DFT results

According to CCSD(T)//ωB97X-D3(BJ), vapor-phase BF2(OH2) splitting into neutral BF2 and H2O fragments (remark: not checked against measurements) has a dissociation energy at 0 K of 0.18 eV.
At the transition-state theory on optB88-vdW//r2SCAN+rVV10 level, the reaction [C6H5N]H* + Ru(EtCp)(dmpd) → [C6H5N]Ru(EtCp)* + Hdmpd (Ru(EtCp)(dmpd) = (2,4-dimethylpentadienyl)(ethylcyclopentadienyl)ruthenium) at a full inhibitor layer of aniline (bound by aniline → C6H6N* + ½ H2; 4.5 per nm²) on bare TiN(100) (1.78 nm² cell, gas at 10 Pa) (remark: not checked against measurements; from a constrained structure, not a true saddle; its electronic state is in doubt; the final products' energy is unknown; with estimated vibrations) shows a log10(r_net / s⁻¹) per site at 150 °C, competing reactions neglected of -78.2, a log10(r_net / s⁻¹) per site at 250 °C, competing reactions neglected of -63.6 and a log10(r_net / s⁻¹) per site at 350 °C, competing reactions neglected of -53.6.
According to ωB97X-D3(BJ), gaseous HfS2 (name: hafnium disulfide) has a center–ligand internuclear distance R(Hf–S) of 2.202 Å and a S-Hf-S bond angle of 113 °.
According to rev-vdW-DF2, the band of the Si-N stretch of N bonded to two C and Si (mixed with the motion of the slab's own bonds; symmetric N-C stretch of CH3 bonded to N; one mode per cell) at the reacting site after the step SiMe3(NMe2) → SiMe3* + NMe2* on adsorbate-free Si(100) with tilted dimers in a p(2×2) arrangement (A_cell = 1.2 nm²) (remark: not checked against measurements; the product may have lower forms) has an IR band intensity per simulation cell (electric field along the surface normal) of 3.9 km/mol.
At the HSE06 level, single hydrogen atom at an oxygen vacancy site in amorphous In-Ga-Zn oxide, cation ratio In:Ga:Zn = 1:4:1 (Fermi level at E_c, μ referenced to ½E[O2] and ½E[H2]) (remark: a learned potential made the glass; not checked against measurements) shows a SD of E_form over sites (charge state +1) of 0.35 eV.
At the rev-vdW-DF2 level, surface decomposition of CHC* to C2* + H* on the Si termination of TaSi2(10-12) (remark: this method missed its lab check) shows a barrier height from the adsorbed reactant to the transition state of 1.71 eV.
According to r2SCAN, TlTe (thallium monotelluride) in I4/mcm (remark: without dispersion, so weakly bound layers or chains may lie too far apart) has a lattice constant a of 13.174 Å and a unit-cell parameter c of 6.207 Å. As measured, it has a = 12.94, c = 6.158 Å (tetragonal).
At the ωB97M-V//ωB97X-D3(BJ) level, the gas-phase dissociative ionization e⁻ + SO2Br2 → SO2Br + Br⁺ + 2 e⁻ (remark: not checked against measurements) shows a minimum energy thermochemically required for the reaction at 0 K of 13.46 eV.
At the r2SCAN+rVV10 level, Hf(NMe2)4 adsorbed on fluorinated wurtzite ZnO(10-10), with 11.9 F per nm² (not dissociated, surface concentration 0.50E14 cm-2) (remark: the surface is metastable, as it has a lower form; a bond of the surface opens) shows a distortion energy of the surface on adsorption of 2.02 eV, an E(adsorbate in adsorbed geometry) − E(relaxed free adsorbate) of 1.45 eV, an E_int between the deformed adsorbate and surface of -6.41 eV and a nonlocal correlation contribution to the adsorption energy (dispersion) of -0.80 eV.
At the PBE0-D3(BJ)//ωB97X-D3(BJ) level, the metathesis reaction RhCl3 + Zn(C2H5)2 → Rh(C2H5)Cl2 + Zn(C2H5)Cl in the gas phase (remark: not checked against measurements; a ground state's spin is unsure) shows an activation enthalpy at 298 K relative to the separated reactants on the singlet surface of -37.1 kJ mol⁻¹.
At the r2SCAN molecular dynamics level, one impact of a neutral 15 eV He atom on W(100) without adsorbates (incident along the normal, on a line that passes 1.87 Å from W at the top and 0.60 Å from W 1.5 Å below the top, slab at 0 K) (remark: one trajectory, not a mean) shows a deepest penetration of the helium projectile beneath the uppermost slab atom (negative if it stays above that atom) of 0.63 Å, a distance of closest approach between the projectile and any W atom of 1.21 Å and a peak recoil kinetic energy of any single W atom in the slab of 0.64 eV.
According to r2SCAN ΔSCF on r2SCAN+rVV10 geometries, an N atom (bonded to H, C and N) of intact adsorbed benzotriazole on (2×2)-O/Ru(0001) (0.25 ML, hcp hollow) (adsorbed at a surface density of 0.99 × 10¹⁴ per cm²) (remark: its lab check passed, but had no case like this) has a N 1s binding energy (referenced to the Fermi level, calibrated to one measured line) of 400.51 eV.